amorphous SiO2 with 4.1 F per nm², butanethiol adsorbed, 1.45 nm² cell; transition-state theory on rev-vdW-DF2//r²SCAN+rVV10 (remark: not checked against measurements; one patch of a glass that a learned potential made; the slab has a lower form); Arrhenius E_des for intact molecular desorption at 250 °C 0.45 eV; log10 k_des (k_des in s⁻¹) for desorption of the intact molecule at 150 °C 11.6; log10 k_des (k_des in s⁻¹) for desorption of the intact molecule at 250 °C 12.7
gas-phase reaction AlMe2(OiPr) + NH3 → AlMe2(NH2) + iPrOH; PBE0-D3(BJ) (remark: not checked against measurements; the saddle lies below the separated products; the reactants first form a complex; the barrier from the reactants' complex may be much higher); one-step enthalpic barrier at 298 K, measured from the isolated reactants -35.6 kJ mol⁻¹; activation entropy at 298 K and 1 bar for a single step, relative to separated reactants -166 J/(mol K)
monoclinic hafnium dioxide (P21/c, monoclinic), Hf-site Ru (Ru_Hf), q = +1, S = 3/2, approximately C1 symmetry; PBEsol on HSE06 geometries; net unpaired spin on all hafnium atoms combined 0.06 electrons; net unpaired spin on all oxygen atoms combined 1.02 electrons; net unpaired spin on all ruthenium atoms combined 1.92 electrons
SOCl2 on clean Si(100)-p(2×2) with buckled dimers, adsorbed without dissociation, 0.85/nm²; r²SCAN+rVV10 (remark: at best metastable, as a reacted form is lower in r2SCAN+rVV10; a bond of the surface opens); shortest bond from adsorbate Cl to surface Si 2.18 Å; shortest bond from adsorbate O to surface Si 1.75 Å; largest adsorption-induced change in S-Cl bond length 0.363 Å; largest adsorption-induced change in S-O bond length 0.179 Å